Computed values

Calculations on a surface Hf atom (bonded to 7 O; 1.4 Å below the surface's top heavy atom; one of 3 alike) of bare monoclinic-phase HfO2 (-111) substrate with PBEsol ΔSCF on r2SCAN+rVV10 geometries (remark: its lab check passed, but had no case like this; less sure for a transition metal in a compound) yield a Hf 4f7/2 binding energy shift relative to the substrate peak of -0.22 eV.
Calculations on a Hf atom (bonded to 4 Cl, and to O of the surface) of intact adsorbed HfCl4 on amorphous SiO2 after drying, with 1.4 free OH/nm² and exposed, strained Si centers (surface concentration Γ = 0.69 nm⁻²) with PBEsol ΔSCF on r2SCAN+rVV10 geometries (remark: not checked against measurements; one small patch, and a learned potential made the glass; the surface is metastable, as it has a lower form; at best metastable, as a reacted form is lower; less sure for a transition metal in a compound) yield a ΔBE(Hf 4f7/2) vs. gas-phase HfCl4 (reference Hf bonded to 4 Cl) of -0.86 eV.